Crystal & Symmetry & System & Theory & Median free path (heat carriers) [nm] & Median speed (heat carriers) [km/s] & Median lifetime (heat carriers) [ps] \\
\hline
Sr$_3$CoN$_3$ & P6$_3$/m & at 600 K & r2SCAN & 21 & 2.7 & 7.6 \\
CuTaO$_3$F & P-1 & at 600 K & r2SCAN & 17 & 2.7 & 5.4 \\
SbF5 & C2/c & at 300 K & r²SCAN+rVV10 & 3.4 & 2.1 & 1.8 \\
AgHg$_2$InTe$_4$ & I-42m & at 300 K & r²SCAN+rVV10 & 12 & 1.4 & 8.7 \\
Ba$_5$Ti$_2$N$_6$ & P-1 & at 600 K & r2SCAN & 5.8 & 2.0 & 2.6 \\
aragonite-type lanthanum borate & - & at 300 K & r2SCAN & 17 & 2.9 & 5.7 \\
Ge2B2O5 & P1 & at 600 K & r2SCAN & 20 & 3.0 & 5.4 \\
Zn$_5$SeS$_4$ & P3m1 & at 300 K & r2SCAN & 330 & 2.4 & 100 \\